First-principles data

| Formula | Space group | System | Method | Result |
|---|---|---|---|---|
| NaLi3F4 | Pm-3m | - | GGA-PBE | volume 9.8 Å^3/atom |
| Nb8CN7 | P-3m1 | - | GGA-PBE | volume 10.8 Å^3/atom |
| AlIn5P3As3 | Pm | - | PET-OMAD-S (machine-learned potential) | B0 61 GPa |
| ordered AlAs0.75Sb0.25(010) surface | Cm | 10.4 Å thin film | HSE06@PBE | CBM depth below vacuum 4.22 eV |
| In4Ga2As3P3 | P1 | - | r²SCAN | volume 25.1 Å^3/atom |
| MoGeSi | I4mm | - | MACE-MPA-0 (machine-learned potential) | B0 189 GPa |
| LuNi2B2C | I4/mmm | (100) surface, 3.4 Å film | r²SCAN | mean nearest-neighbour (NN) spacing 1.797 Å; film thickness t from the outermost nuclear positions 1.995 Å; smallest interatomic separation 1.473 Å |
| ordered ZnS0.25Se0.25Te0.5 | Cm | - | GGA-PBE | enthalpy of formation -0.58 eV/atom |